Computed values

[r2SCAN] VSi2 (P6_222), migration of the phosphorus interstitial, P kicks out Si and takes its lattice site en route (remark: not checked against measurements; a lower path may have been missed): activation barrier for 3D migration neglecting zero-point vibrational energy = 1.49 eV, zero-point-corrected energy barrier to three-dimensional migration = 1.46 eV
[transition-state theory with Eckart tunneling on CCSD(T)//ωB97X-D3(BJ)] gas-phase protolysis InCp + HBr → InBr + CpH (remark: the same calculation in ωB97M-V missed its lab check on rates; its basis overbinds saddles with such heavy atoms, so the barrier is probably too low): log10 k at 100 °C (high-pressure limit, k in cm³ molecule⁻¹ s⁻¹) = -18.2, log10 k at 200 °C (high-pressure limit, k in cm³ molecule⁻¹ s⁻¹) = -17.1, log10 k at 300 °C (high-pressure limit, k in cm³ molecule⁻¹ s⁻¹) = -16.3, log10 k at 400 °C (high-pressure limit, k in cm³ molecule⁻¹ s⁻¹) = -15.7
[B2GP-PLYP-D3(BJ)//ωB97X-D3(BJ)] the gas-phase dissociation NiMe2(tmeda) → NiMe2 + tmeda, tmeda: tetramethylethylenediamine (remark: not checked against measurements; a ground state's spin is unsure): dissociation energy at 0 K = 2.33 eV
[rev-vdW-DF2] Pd_3 on Si(100)-(2×1) fully terminated by H at one H per dimer atom, putative global minimum, including any reaction with the surface (remark: the same calculation in r2SCAN+rVV10 missed its lab check; an atom lies within the surface; it reacts with the surface, and a lower structure may well be missing): island binding energy per atom with respect to well-separated adatoms (> 0 if bound) = 0.08 eV, E/atom above the bulk metal = 0.36 eV, average binding energy per atom of the supported cluster, free-atom reference (positive = bound) = 3.67 eV
[r²SCAN+rVV10] unsupported (101) nanosheet comprising 2 cationic layers of t-Hf0.5Zr0.5O2 (P42/nmc), indices based on a 3.6 × 3.6 × 5.2 Å unit cell, alternating Hf/Zr layers, 4 substitution(s) of 2 F for one O per 45 Å² on each side (remark: not checked against measurements; the film left that phase as it relaxed, and what it became depends on the search): effective coordination number (ECoN) of cation layer 1 from the higher-vacuum-level surface = 6.3, effective coordination number (ECoN) of cation layer 2 from the higher-vacuum-level surface = 6.3
[HSE06-D3(BJ) on r²SCAN+rVV10 geometries] heterobilayer of PtSSe over ZrS2, stacked AbC AcB, with atomic planes S, Pt, Se from the bottom up in the upper layer, stacking listed bottom to top, anions in uppercase, layers strained to a common in-plane lattice constant (remark: not checked against measurements): electrostatic potential offset between vacuum plateaus (top minus bottom) = 721.0 mV
[RPBE on rescaled rev-vdW-DF2 geometries] F absorbed interstitially just under the Al-terminated NiAl(100) surface, 1.5 F atoms/nm², lowest-energy site 2.15–4.3 Å below the surface (remark: the same calculation in rev-vdW-DF2 missed its lab check on pure metals; the clean slab may be magnetic): energy change on inserting one F atom into the solid from gaseous HF with evolution of ½ H2 gas (negative if energy is released) = 3.00 eV
[rev-vdW-DF2] a 2-atom W cluster on bare rutile TiO2(110), lowest form found, unreacted with the surface (remark: the same calculation in r2SCAN+rVV10 missed its lab check; rests on an intact structure that is metastable against reacting with the surface; depends on the slab's thickness): island binding energy per atom with respect to well-separated adatoms (> 0 if bound) = 0.79 eV, binding energy of one atom to the rest of the adsorbed cluster, relative to an isolated adatom (positive if bound) = 1.59 eV, E/atom above the bulk metal = 3.44 eV, average binding energy per atom of the supported cluster, free-atom reference (positive = bound) = 5.29 eV
[r2SCAN] TiN (Fm-3m), Hf migration by the vacancy mechanism, on Ti's site, paired with a vacancy of Ti: QB(Hf, TS) from Bader charge analysis = 2.21 e, Hf magnetic moment at the saddle point = 0 Bohr magnetons, transition-state relaxation volume = 6.5 Å^3, shortest Hf–N separation in the transition-state geometry = 1.95 Å
[PBEsol on HSE06 geometries] 4H-SiC (P6_3mc), complex of silicon-site gallium and a carbon vacancy, 4H polytype, charge 0, spin 1/2, on the hexagonal site of Si and the quasi-cubic site of C, about Cs symmetry, nucleus: Si with 3 C at 1.87 to 1.89 Å, with the most spin (remark: the isotropic part lacks core polarization): A_iso(²⁹Si) = -345 MHz, ²⁹Si anisotropic HFCC A_aniso (A∥ = A_iso + 2A_aniso) = -40.2 MHz
[r2SCAN] amorphous ternary oxide containing indium and zinc in a mole ratio of 5 to 1, O atom (neighbours In at 2.09 Å (which has 5 O), In at 2.10 Å (5 O), In at 2.27 Å (6 O), In at 2.34 Å (5 O); 2.43 Å from the defect) at an O vacancy holding one H (charge -1; as H on metal; the missing O was bonded to 4 In; nearest metals In at 2.0 Å, In at 2.2 Å, In at 2.3 Å, In at 2.4 Å and Zn at 3.3 Å) (remark: such values missed their lab check; a learned potential made the glass; it may ionize in a larger cell; metals trap two of the electrons, and in HSE06 such forms are almost never as stable as charge +1): ¹⁷O C_Q = 2.06 MHz, electric field gradient asymmetry parameter = 0.03
[PBEsol on HSE06 geometries] hexagonal GeO2, complex of oxygen-site nitrogen and germanium-site yttrium, charge 0, spin 1, about C1 symmetry, nucleus: O with 1 Ge at 1.71 Å and 1 Y at 2.09 Å, 2.82 Å from the atom with the most spin: ¹⁷O isotropic hyperfine coupling constant = -7.32 MHz, ¹⁷O dipolar hyperfine coupling T (A∥ = a_iso + 2T) = -4.69 MHz, CQ(¹⁷O) = -5.49 MHz, local spin population from Voronoi analysis = 0.060 electrons
[r²SCAN+rVV10] SiO2 (amorphous, surface OH: 4.1 nm⁻²), band of the Si-O stretch of O bonded to Ru and Si (mixed with the Si-O stretch of OH bonded to Si; the lower in wavenumber of 2 such; one mode per cell) at the reacting site after the step O-H* + O-Ru(C5H5)* → (O)2Ru* + CpH (earlier: RuCp2 binds at O-H and loses Cp as CpH), 1.5 nm² supercell (remark: one small patch, and a learned potential made the glass; the product may have lower forms): mean length of the bonds involved in the stretch = 1.615 Å, bond-projected interatomic force constant in Cartesian coordinates = 27.0 eV/Å², proportion of the band due to the named motion = 63 %
[PBEsol (partly with r²SCAN force constants) + T-matrix and Boltzmann transport] bixbyite In2O3 (Ia-3), interstitial Si, charge +4, no free-carrier scattering, 1e20 defects/cm³ (remark: the same calculation in r2SCAN missed its lab check on dopants that give free carriers; the defect's scattering is probably a little low): phonon thermal conductivity at room temperature including only the defect's force-constant perturbation and not its mass = 8.11 W m⁻¹ K⁻¹
[r²SCAN on r²SCAN+rVV10 geometries] fluorinated monoclinic HfO2(001), with 7.6 bridging F per nm², Si atom (bonded to 2 N and 2 C) of intact adsorbed SiMe2(NMe2)2, coverage 0.95 per nm² (remark: one of several forms of this termination; the surface is metastable, as it has a lower form): Bader charge on Si in the ground state = 2.91 e, Bader atomic charge q(Si) in the core-hole final state, hole charge counted = 2.31 e, Bader electron gain ΔN of the adsorbate in response to core ionization (overestimates the transferred charge) = 0.11
[rev-vdW-DF2] clean Mo(110) surface, band of the rock of CH3 bonded to Mo and Si (mixed with the rock of CH3 bonded to Si; the highest in wavenumber of 3 such; one mode per cell) at the reacting site after the step SiHMe3 → SiMe3* + H*, 1.1 nm² supercell (remark: such values missed their lab check in r2SCAN+rVV10; the product may have lower forms): harmonic vibrational frequency = 826 cm-1